PBE gives yttrium bismuth antimonide (Y₄BiSb₃) in Pm3̄m a cell volume per atom of 30.3 Å^3/atom.
PBE predicts that a (110)-oriented surface of Co-Ni-Al compound CoNiAl₂ in P4/mmm (6.1 Å film) has a surface energy of 1.78 J/m2.
HSE06@PBE predicts that a slab cut parallel to the (100) plane of hafnia (HfO₂) (about 9 Å thick) has an EA of 1.36 eV.
PBE gives a neutral Al vacancy (site 2 of 2) in defect chalcopyrite CdAl2Te4 in I-4 (35-atom cell, from the pure elements) a formation energy of 3.34 eV.
SevenNet-l3i5 (machine-learned potential) predicts that a (010)-oriented surface of silica (SiO₂) in Pna2₁ (7.1 Å film) has a surface energy of 1.89 J/m2. As measured, SiO2 (amorphous) has a mean surface energy of 0.26 J/m² (296 K, total surface energy, anhydrous, heat of solution).
r2SCAN gives an As-for-Ge substitution (As_{Ge}) (next to 3 Hf and 1 Sn) in tin hafnium germanide (SnHfGe₂) in R3m (25% As) an electronic density of states near the Fermi level (within about 0.4 eV) of 0.348 states/eV per atom.
HSE06 predicts that a (010)-oriented surface of In₃P₂Sb in Imm2 (12.9 Å film) has a calculated lowest direct bandgap of 1.119 eV.
GFN1-xTB (tight binding) predicts that Al₈As₇P in P3m1 has a longitudinal wave velocity of the polycrystalline aggregate of 5.352 km/s, a transverse elastic wave velocity in the polycrystal of 2.800 km/s and a Debye temperature (elastic) of 334.8 K.
r2SCAN predicts that a (010)-oriented surface of MgCd₂C₃N₆ in C2/m (10.3 Å film) has a mean NN distance of 1.480 Å, a distance between the top and bottom atomic planes of the slab of 8.499 Å and a shortest interatomic distance of 1.226 Å.
revPBE gives a neutral vacancy on the Ru sublattice (V_{Ru}) in L12 NbRu₃ in Pm3̄m (32-atom cell, Nb-rich) (remark: doubtful: it includes the strain energy of another functional's geometry) a formation energy of 1.97 eV.
PBEsol gives a two-dimensional crystal of Ta₃SeS₅ (remark: doubtful: the cell and its end members may not have kept one structure) an E_mix (reference: TaS₂ and TaSe₂ sheets of the same type) of -0.333 meV per atom.
PBEsol predicts that the (100) surface of MoGeSi in I4mm (8.1 Å film) has an electronic density of states near the Fermi level (within about 0.2 eV) of 0.638 states/eV per atom.
revPBE predicts that a two-dimensional crystal of W₃S₅Te in Cm (2 layers) (remark: doubtful) has an EA of 3.15 eV.
HSE06 predicts that corundum-type cobaltic oxide has a calculated VBM–CBM gap of 3.57 eV. In experiments on Co2O3 (phase not stated), the band gap is 1.8 eV (approximate value).
PBE gives the Li-Mg compound Li₄Mg in C2/m an electronic density of states near the Fermi level (within about 0.2 eV) of 0.502 states/eV per atom.
MACE-MPA-0 (machine-learned potential) gives palladium nickel silicide (PdNiSi₄) in R3̄m (remark: doubtful: it relaxed to a cell whose proportions differ from the given one's by over 8%) a cell volume per atom of 14.9 Å^3/atom.
SCAN gives a neutral interstitial H atom (Hᵢ) in silver cadmium oxide (Ag₂CdO₄) in I4₁/amd (28-atom cell) (remark: doubtful: the moment doesn't fit the electron count, so bands are partly filled on this k-mesh) a total spin moment m_s of the cell of 0.559 μ_B and a highest spin moment of any atom of 0.119 μ_B.
PBEsol gives a Ni-for-Co substitution (Ni_{Co}) in Co-Ag-Al compound CoAgAl₂ in P4/mmm (under -3% of biaxial strain in the (001) plane (on the ordered crystal's own axes), 12.5% Ni) a unit cell dimension a of 2.764 Å, a cell length c of 7.057 Å, an average distance from the dopant site to its 8 nearest neighbors of 2.451 Å and an atomic volume change ΔΩ/Ω_0 of 0.519 %.
rSCAN gives zirconium ditelluride (ZrTe₂) in P3̄m1 an electronic density of states near the Fermi level (within about 0.2 eV) of 0.282 states/eV per atom and an average v_F of 5.300 10⁵ m/s.
PET-OMat-S (machine-learned potential) gives Mo3Se4 in R-3m (remark: doubtful: it includes the strain energy of another functional's geometry) a ΔE_f of -0.15 eV/atom.
r2SCAN gives a (001)-oriented surface of tantalum vanadium carbide (Ta₂VC₃) in Immm (4.6 Å film) (remark: doubtful: it includes the strain energy of another functional's geometry) a surface energy of 3.73 J/m2.
MACE-MPA-0 (machine-learned potential) gives a Nb-for-Ta substitution (Nb_{Ta}) (next to 7 Ge and 3 Si) in Ta₃Ge₅Si in C2 (1 in 9) a ΔE_sub of -0.35 eV.
rev-vdW-DF2 predicts that a Cl-for-Te substitution (Cl_{Te}) (next to 3 Ge and 3 Sb) in ScGe₂SbTe₅ in P3m1 (1 in 20) has a unit cell dimension a of 4.187 Å, a cell length c of 17.21 Å, an average distance from the dopant site to its 6 nearest neighbors of 3.130 Å and an atomic volume change ΔΩ/Ω_0 of -0.356 %.
r2SCAN gives a (110)-oriented surface of Mn-Fe-Ni compound Mn₂FeNi in P4/mmm (8.0 Å film) (remark: doubtful) a vacuum work function of 4.40 eV.